r2SCAN+rVV10 gives a free-standing (100) film of 8 cation layers cut from monoclinic (P21/c) HfO2 (bare) (remark: the same calculation in HSE06 missed its lab check; the k-mesh can miss a band edge) an IP (bulk VBM, average of both sides) of 7.93 eV.

r2SCAN+rVV10 gives an unsupported 6-cation-layer ZrO2 (100) slab cleaved from the monoclinic P21/c phase (both in-plane lattice parameters strained by +3%, bare faces) (remark: not checked against measurements; the k-mesh can miss a band edge) an ionisation energy (mean of both faces) of 7.59 eV, an electron affinity E_vac − EC (avg. of both sides) of 3.72 eV and a theoretical band gap (counting any surface states) of 3.9 eV.

HSE06 on r2SCAN+rVV10 geometries predicts that an unsupported 2-cation-layer Hf0.5Zr0.5O2 (110) slab cleaved from the tetragonal P42/nmc phase (bare surfaces, symmetry constraints applied, alternating planes of hafnium and zirconium, indices for lattice parameters 3.6, 3.6 and 5.2 Å) (remark: not checked against measurements; keeps its phase only while its symmetry is held; the k-mesh can miss a band edge) has an ionisation energy (mean of both faces) of 7.80 eV, an electron affinity E_vac − EC (avg. of both sides) of 5.28 eV and a theoretical band gap (counting any surface states) of 2.5 eV.